{"compound": "monoclinic gallium(III) oxide", "system": "C_O, O site, CN = 3 (Ga), d_avg = 1.87 Å, M = 0 μB (q = 0), 1 μB (q = -1)", "method": "DD-r2SCAN", "remark": "one vibration describes it poorly; such values missed their lab check", "Huang–Rhys S of the final charge state 0 after a vertical transition at the geometry of charge state -1": 23, "effective phonon energy ħΩ in charge state 0, along the 0/-1 configuration coordinate [meV]": 68, "effective phonon energy ħΩ in charge state -1, along the 0/-1 configuration coordinate [meV]": 37}
{"compound": "reaction cyclo[CCCHCHCH]* → CCHCHCHC* on Mo(110) precovered with 10.7 O per nm²", "system": "slab area 1.12 × 10⁻¹⁴ cm² per cell", "method": "harmonic transition-state theory on rev-vdW-DF2", "remark": "this method missed its lab check on clean surfaces' barriers; the layer has a lower arrangement that the search missed; the barrier may be far too high, as the path may not begin at the reactant's lowest pose; the layer rearranges into a higher form than its reference, and a lower one may exist", "log₁₀ of the forward rate constant kf (s⁻¹) at 200 °C": 2.9, "log₁₀ of the forward rate constant kf (s⁻¹) at 300 °C": 4.7, "log₁₀ of the forward rate constant kf (s⁻¹) at 400 °C": 6.0}
{"compound": "H/Ge(111)", "system": "reaction H* + H* → H2(g) (recombinative desorption) at two neighbouring top atoms (Ge-H and Ge-H), slab model with a 1.25 nm² lateral cell", "method": "transition-state theory on r2SCAN+rVV10", "remark": "this method missed its lab check on barriers", "log10 of the rate constant in s⁻¹ at 300 °C": -1.7, "log10 of the rate constant in s⁻¹ at 400 °C": 0.5, "log10 of the rate constant in s⁻¹ at 500 °C": 2.2}
{"compound": "gas-phase reaction AlH2Cl → AlH2 + Cl", "method": "a collision-limit estimate on ωB97M(2)//PBE0-D3(BJ) with Lindemann falloff", "remark": "not checked against measurements", "log10(k_max / s⁻¹) at 300 °C in 100 Pa N2, with k_max an upper bound on the rate constant": -32.8}
{"compound": "self-trapped holes (a peroxide at charge +2) in amorphous In-Zn oxide (In:Zn = 1:3)", "system": "on atoms within a few Å of an O site at the top of the valence band, originally bonded to Zn at 1.90 Å, Zn at 1.92 Å, Zn at 2.01 Å, Zn at 2.06 Å", "method": "r2SCAN meta-GGA", "remark": "a learned potential made the glass; not checked against measurements, and a related check on crystals missed; one site in one model; the holes would rather be in the valence band", "E_CBM - E(0/2+) [eV]": 1.33, "E(0/2+) - E_VBM [eV]": -0.32}
{"compound": "amorphous phase of In-Ga-Zn-O with 3:2:1 cation stoichiometry", "system": "In atom (with a share of the trapped electrons; neighbours O at 2.03, 2.22, 2.24 and 2.27 Å; nearest metal Ga at 2.69 Å; 1.77 Å from the defect) at an O vacancy (charge 0; the missing O was bonded to 3 In and 1 Ga; nearest metals Ga at 1.4 Å, In at 1.8 Å, In at 2.3 Å, In at 2.9 Å and Ga at 3.7 Å)", "method": "LAK ΔSCF on r2SCAN geometries", "remark": "not checked against measurements; a learned potential made the glass; the structure isn't a minimum in HSE06", "In 3d core-level shift (CLS) from the mean In binding energy in the pristine film [eV]": -0.17}
{"compound": "Pd interstitial in a-Ta2N", "system": "geometry-optimized from the largest cavities, site average", "method": "RPBE on r2SCAN geometries", "remark": "not checked against measurements; a learned potential made the glass; the glass settled further at some sites", "formation energy with μ_Pd = E(bulk Pd) [eV]": -0.42}
{"compound": "erbium-doped AlN, hexagonal BN-like polymorph with planarity enforced, 4.17% cation-site doping", "system": "σ = 0, single SQS configuration, Al46Er2N48", "method": "r2SCAN meta-GGA", "remark": "not checked against measurements", "unit-cell parameter a [Å]": 3.321, "lattice constant c [Å]": 4.193}
{"compound": "melt-quenched amorphous InGaZnO4 (quench rate 270 K/ps)", "system": "interstitial H (charge 0; as H on metal; nearest metals Zn at 1.8 Å, Ga at 2.0 Å, Zn at 2.7 Å, In at 3.1 Å and Ga at 3.1 Å)", "method": "LAK on r2SCAN geometries", "remark": "not checked against measurements; a learned potential made the glass; the structure isn't a minimum in HSE06; this form is never the stable one in HSE06", "rms width of the whole ESR spectrum from In, Ga and H hyperfine coupling [mT]": 19.3, "rms width of the whole ESR spectrum from In, Ga and H hyperfine coupling with the dominant nucleus omitted [mT]": 7.9, "participation ratio P of the spin distribution (~170-atom cell, whole cell = 1)": 0.034}
{"compound": "Ge-alloyed polar Pca2₁ Hf0.5Zr0.5O2 with Ge on 6.25% of cation sites", "system": "ε = +1% (biaxial), (111) film, Hf15Zr15Ge2O64 SQS supercell, uniform P reversal, oxygen moving across the cation planes via a Pbcm structure", "method": "GGA-PBEsol", "remark": "the same calculation in r2SCAN+rVV10 missed its lab check; real films switch at far lower fields", "forward intrinsic coercive field (maximum-slope estimate from the switching path) [MV/cm]": 17.3, "intrinsic coercive field for backward switching, from the steepest slope of the energy path [MV/cm]": 19.3}
{"compound": "perovskite-structured SrSnO3", "system": "(001) thin film at a biaxial misfit strain of +3%, Pnma symmetry, a ≤ b in pseudocubic notation, single-domain state at 0 K, mechanically clamped", "method": "GGA-PBEsol", "remark": "not checked against measurements", "min. principal dielectric constant (static)": 17.0, "intermediate principal static dielectric constant": 19.0, "maximum static dielectric eigenvalue ε_max": 23.2}
{"compound": "gas-phase reaction Ta(OMe)5 + SiH4 → TaH(OMe)4 + SiH3(OMe)", "method": "ωB97M-V//PBE0-D3(BJ)", "remark": "not checked against measurements", "ΔH_rxn at 298 K [kJ mol⁻¹]": 43.7, "free energy change ΔG for the reaction at 298 K, 1 bar [kJ mol⁻¹]": 35, "free energy change ΔG for the reaction at 500 K, 1 bar [kJ mol⁻¹]": 29, "free energy change ΔG for the reaction at 700 K, 1 bar [kJ mol⁻¹]": 24}